DFT results

| compound | case | functional | remark | NQCC C_Q for ¹⁷O [MHz] |
|---|---|---|---|---|
| InGaZnO4 (amorphous, low density, 5.24 g/cm³) | O atom (bonded to 3 Ga at 1.85 to 1.86 Å), defect-free, quenched sample 3 | HSE06 on r2SCAN geometries | such values missed their lab check; a learned potential made the glass | 5.58 |